DFT results

At the PBEsol + harmonic transition-state theory on rescaled r2SCAN geometries and vibrations level, interstitial H diffusion in HfN (Fm-3m) (no tunneling, under 1 bar of H2, as if the solution stayed dilute and no compound formed) (remark: not checked against measurements) shows a common logarithm of the permeability coefficient in atoms per metre per second at 100 °C of -20.6, a common logarithm of the permeability coefficient in atoms per metre per second at 400 °C of -2.8 and a common logarithm of the permeability coefficient in atoms per metre per second at 800 °C of 5.5.
At the RPBE + harmonic transition-state theory on rescaled r2SCAN geometries and vibrations level, H migration by the interstitial mechanism in VSi2 (P6222) (no tunneling, in the fastest direction, along [001], under 1 bar of H2, as if the solution stayed dilute and no compound formed) (remark: not checked against measurements) shows a common logarithm of the permeability coefficient in atoms per metre per second at 100 °C of -0.4, a common logarithm of the permeability coefficient in atoms per metre per second at 400 °C of 8.2 and a common logarithm of the permeability coefficient in atoms per metre per second at 800 °C of 12.2.
According to PBEsol + harmonic transition-state theory on rescaled r2SCAN geometries and vibrations, C migration by the interstitial mechanism in CuAl2 (I4/mcm) (in the fastest direction, along [001], under 1 bar each of CH4 and H2, as if the solution stayed dilute and no compound formed) (remark: not checked against measurements) has a common logarithm of the permeability coefficient in atoms per metre per second at 100 °C of -12.3, a common logarithm of the permeability coefficient in atoms per metre per second at 400 °C of 5.7 and a common logarithm of the permeability coefficient in atoms per metre per second at 800 °C of 14.3.
At the RPBE + harmonic transition-state theory on rescaled r2SCAN geometries and vibrations level, interstitial P diffusion in W (Im-3m) (under 1 bar each of PH3 and H2, as if the solution stayed dilute and no compound formed) (remark: not checked against measurements; the barrier differs much at the rougher settings that chose the path) shows a common logarithm of the permeability coefficient in atoms per metre per second at 100 °C of -57.0, a common logarithm of the permeability coefficient in atoms per metre per second at 400 °C of -21.7 and a common logarithm of the permeability coefficient in atoms per metre per second at 800 °C of -5.2.
According to r2SCAN+rVV10 + harmonic transition-state theory on rescaled r2SCAN geometries and vibrations, interstitial Cl diffusion in AlIr (Pm-3m) (under 1 bar of Cl2, as if the solution stayed dilute and no compound formed) (remark: not checked against measurements; the real crystal is probably full of vacancies, unlike this ideal one; the small cell strains the interstitial, raising its energy; the small cell strains the saddle, raising its energy) has a common logarithm of the permeability coefficient in atoms per metre per second at 100 °C of -105.3, a common logarithm of the permeability coefficient in atoms per metre per second at 400 °C of -50.5 and a common logarithm of the permeability coefficient in atoms per metre per second at 800 °C of -25.0.
At the r2SCAN+rVV10 + harmonic transition-state theory on rescaled r2SCAN geometries and vibrations level, interstitial S diffusion in AlRu (Pm-3m) (under 1 bar each of H2S and H2, as if the solution stayed dilute and no compound formed) (remark: not checked against measurements) shows a common logarithm of the permeability coefficient in atoms per metre per second at 100 °C of -33.8, a common logarithm of the permeability coefficient in atoms per metre per second at 400 °C of -9.7 and a common logarithm of the permeability coefficient in atoms per metre per second at 800 °C of 1.5.
At the r2SCAN + harmonic transition-state theory level, interstitial O diffusion in ScAl3 (Pm-3m) (under 1 bar of O2, as if the solution stayed dilute and no compound formed) (remark: not checked against measurements; beyond the dilute limit, so only a formal value) shows a common logarithm of the permeability coefficient in atoms per metre per second at 100 °C of 51.5, a common logarithm of the permeability coefficient in atoms per metre per second at 400 °C of 36.7 and a common logarithm of the permeability coefficient in atoms per metre per second at 800 °C of 29.7.
According to RPBE + harmonic transition-state theory, interstitial C diffusion in Ni (Fm-3m) (ferromagnetic, under 1 bar each of CH4 and H2, as if the solution stayed dilute and no compound formed) (remark: this method missed its lab check on diffusivities) has a common logarithm of the permeability coefficient in atoms per metre per second at 100 °C of -16.0, a common logarithm of the permeability coefficient in atoms per metre per second at 400 °C of 3.9 and a common logarithm of the permeability coefficient in atoms per metre per second at 800 °C of 13.4.